At the GGA-PBEsol level, CsSbTe2 (space group R3m) shows a lowest optical-branch frequency at the BZ center (negative for an imaginary mode) of 47.89 cm⁻¹.
At the r²SCAN level, M-yttrium orthotantalate (+3% strain applied along the [100] axis) shows a lowest optical-branch frequency at the BZ center (negative for an imaginary mode) of 97.82 cm⁻¹.
According to HSE06, cubic lead(II) titanate (space group No. 221) has a lowest optical-branch frequency at the BZ center (negative for an imaginary mode) of -181.8 cm⁻¹.
According to rVV10, orthorhombic MoTiTe4 (space group No. 59) has a lowest optical-branch frequency at the BZ center (negative for an imaginary mode) of 19.89 cm⁻¹.
At the SevenNet-0 (machine-learned potential) level, rutile vanadium(IV) oxide (-0.75% isotropic strain within the (110) plane) shows a lowest optical-branch frequency at the BZ center (negative for an imaginary mode) of 39.68 cm⁻¹.
At the GGA-PBEsol level, CuZn2GaTe4 (space group I-42m) (-0.8% biaxial strain in the (100) plane) shows a lowest optical-branch frequency at the BZ center (negative for an imaginary mode) of 53.56 cm⁻¹.
At the r²SCAN level, orthorhombic Y2GeO5 (yttrium oxyorthogermanate) (space group No. 36) shows a lowest optical-branch frequency at the BZ center (negative for an imaginary mode) of 85.08 cm⁻¹, a relative permittivity εr (electronic contribution, averaged over directions) of 3.736 and a n∞ (orientational average) of 1.933. As measured, Y2GeO5 (phase not stated) has a refractive index of 1.848.
According to LDA, tetragonal Ga3CuAs2Se2 (space group No. 115) (external pressure of 4.5 GPa) (remark: doubtful: differences from other cells or methods may come from unequal k-meshes, smearings or other settings) has a lowest optical-branch frequency at the BZ center (negative for an imaginary mode) of 40.70 cm⁻¹.
At the SevenNet-0 (machine-learned potential) level, tetragonal NbTiSi2As2 (space group No. 99) shows a lowest optical-branch frequency at the BZ center (negative for an imaginary mode) of 75.11 cm⁻¹.
According to PET-MAD-S 1.6+D3(BJ) (machine-learned potential), triclinic AlSnCsF6 (space group No. 1) has a lowest optical-branch frequency at the BZ center (negative for an imaginary mode) of 32.37 cm⁻¹.
At the HSE06 level, SiGe (space group P63mc) (+0.5% biaxial strain in the (10-10) plane) shows a lowest optical-branch frequency at the BZ center (negative for an imaginary mode) of 68.36 cm⁻¹.
At the r²SCAN level, rhombohedral PbVO2 (space group No. 166) (-1% strain applied along the [11-20] axis) (remark: doubtful: the cells may be in different spin or electronic states, so their differences needn't come from the stated change) shows a lowest optical-branch frequency at the BZ center (negative for an imaginary mode) of 32.76 cm⁻¹.